[DFT-r2SCAN] Ta4N3 (space group #139), Fe_i center, vacancy-ordered rock-salt structure: q_Bader(Fe) = -1.35 e, magnetic moment on the Fe atom = 0 μB, relaxation volume = 11.4 Å³, nearest Fe–Ta separation = 2.19 Å
[DFT-r2SCAN] Ta4N5 (space group #87), Fe_N center, the lowest of the inequivalent sites: q_Bader(Fe) = 0.42 e, magnetic moment on the Fe atom = 2.65 μB, relaxation volume = 1.6 Å³, nearest Fe–N separation = 2.21 Å, nearest Fe–Ta separation = 2.70 Å